{"formula": "B5N3As2", "sg": "Imm2, no. 44", "xc": "mBEEF", "DOS within ~0.2 eV of E_F [states/eV per atom]": 0.021}
{"formula": "Ti2CuGe", "sg": "P4/mmm, no. 123", "case": "+1% equibiaxial strain in (001)", "xc": "r2SCAN+rVV10+SOC", "DOS within ~0.2 eV of E_F [states/eV per atom]": 0.921, "mean carrier speed at the Fermi energy [10⁵ m/s]": 2.588, "strain energy [meV/atom]": 1.235, "mean biaxial stress (tension positive) [GPa]": 1.224}
{"formula": "EuVNiAs2", "sg": "I-4m2, no. 119", "xc": "PBEsol+U", "DOS within ~0.2 eV of E_F [states/eV per atom]": 0.575, "spin polarization near the Fermi level [%]": 66.69, "largest on-site spin moment [μ_B]": 6.736}
{"formula": "TiIrRhGa", "sg": "F-43m, no. 216", "xc": "HSE06 hybrid DFT", "DOS within ~0.2 eV of E_F [states/eV per atom]": 0.752, "mean carrier speed at the Fermi energy [10⁵ m/s]": 3.065}
{"formula": "Y4InAl", "sg": "P-6m2, no. 187", "case": "same cell size and shape as Sc4InAl", "xc": "r2SCAN meta-GGA", "DOS within ~0.2 eV of E_F [states/eV per atom]": 1.183}
{"formula": "BaAgGa3", "sg": "I4mm", "case": "+1.6% biaxial strain in the (001) plane", "xc": "HSE06 hybrid DFT", "DOS within ~0.2 eV of E_F [states/eV per atom]": 0.378, "mean biaxial stress (tension positive) [GPa]": 0.898}
{"formula": "cubic trivanadium silicide", "case": "uniaxially strained by +1.6% along [111]", "xc": "rMS-RPBEl", "DOS within ~0.2 eV of E_F [states/eV per atom]": 1.395, "strain energy [meV/atom]": -0.846, "applied uniaxial stress (σ > 0 for tension) [GPa]": 1.280}
{"formula": "Ta3WN4", "sg": "P-6m2, no. 187", "xc": "r2SCAN meta-GGA", "DOS within ~0.2 eV of E_F [states/eV per atom]": 0.280}